Within EAM (force field), ordered W0.5Mo0.5 (Cmme) is found to have a volume of 15.8 Å³/atom.